DFT results

| formula | space group | method | plasma frequency [eV] | rms Fermi velocity [×10⁵ m/s] | resistivity times mean free path [×10⁻¹⁶ Ω m²] | lowest plasma frequency [eV] | highest plasma frequency [eV] | resistivity times mean free path along best axis [×10⁻¹⁶ Ω m²] |
|---|---|---|---|---|---|---|---|---|
| NiAs-type ScTe | P63/mmc | r2SCAN+rVV10 | 3.21 | 3.83 | 19.1 | 2.76 | 3.96 | 12.4 |
| CaGaGeIr₂ | No. 129 | r²SCAN | 4.17 | 5.92 | 17.2 | 3.69 | 4.40 | 15.2 |
| CuNiSSe | No. 160 | r²SCAN | 3.37 | 3.39 | 15.6 | 2.17 | 3.83 | 12.4 |
| Ir₅NbTi₂ | No. 55 | r²SCAN | 3.59 | 3.73 | 15.6 | 3.03 | 4.17 | 11.6 |
| Ga₂Mg₃Rh | No. 71 | r²SCAN | 5.63 | 7.02 | 12.0 | 4.94 | 6.23 | 10.0 |
| FeIr₄Rh | No. 47 | r²SCAN | 5.89 | 4.52 | 7.09 | 4.69 | 7.43 | 4.89 |
| CaEuIn₄Rh₂ | No. 38 | r²SCAN | 3.64 | 4.49 | 17.8 | 2.88 | 4.31 | 11.9 |
| As₂Rh₄Sr | No. 136 | r²SCAN | 3.88 | 4.23 | 14.3 | 2.78 | 5.44 | 7.29 |
| SrFe2Rh3 | P6/mmm | r²SCAN | 3.57 | 3.71 | 15.6 | 3.06 | 4.41 | 9.54 |
| AuPdPtV | No. 99 | r²SCAN | 4.95 | 4.25 | 9.43 | 2.68 | 5.76 | 7.10 |
| GaLaMg | No. 189 | r²SCAN | 1.07 | 2.92 | 135 | 0.90 | 1.34 | 88.2 |
| Ge₂In₃IrLa₃ | No. 189 | r²SCAN | 2.36 | 4.53 | 40.5 | 2.01 | 2.94 | 24.1 |
| Au₁₁CaPd | No. 12 | r²SCAN | 5.34 | 8.90 | 16.0 | 4.27 | 5.82 | 13.9 |
| AlCu₃ | No. 123 | r²SCAN | 8.95 | 11.4 | 7.10 | 8.81 | 9.02 | 7.01 |
| CoIr₃ | No. 44 | r²SCAN | 6.06 | 5.20 | 7.47 | 5.42 | 7.12 | 5.97 |
| GaLa₂Mg | No. 63 | r²SCAN | 2.80 | 3.39 | 22.3 | 1.96 | 3.24 | 17.0 |
| HfSi₂Y₂ | No. 127 | r²SCAN | 2.73 | 2.87 | 20.5 | 2.46 | 2.85 | 19.4 |
| Ni₂Sc₃Si₂ | No. 57 | r²SCAN | 2.19 | 1.91 | 21.1 | 1.86 | 2.71 | 15.3 |
| MnN₄ReSr₂ | No. 59 | r²SCAN | 1.00 | 1.59 | 85.8 | 0.59 | 1.41 | 47.3 |
| Cu₅Rh | No. 65 | r²SCAN | 4.81 | 5.05 | 11.6 | 4.21 | 5.43 | 9.05 |
| FeHfSc₂ | No. 62 | r²SCAN | 1.58 | 1.67 | 36.2 | 1.45 | 1.65 | 31.5 |
| FeGa₂Y₈ | No. 12 | r²SCAN | 1.92 | 2.16 | 30.9 | 1.67 | 2.12 | 25.7 |
| La2Pd5Zn4 | Fmmm | r²SCAN | 3.18 | 4.10 | 21.8 | 2.55 | 3.87 | 15.6 |
| Mo₅Nb₅V₂ | No. 12 | r²SCAN | 5.93 | 5.35 | 8.30 | 5.64 | 6.23 | 7.45 |